Computed values

Crystal & Space group & System & Method & Result \\
\hline
orthorhombic Y4AlSe2 (010) surface & Cmcm & 13.2 Å thick layer & r²SCAN+SOC & electronic density of states near the Fermi level (within about 0.2 eV) 0.853 states/eV per atom \\
monoclinic Ta9Nb2 & C2/m & - & HSE12 & calculated band gap Eg 0.00 eV \\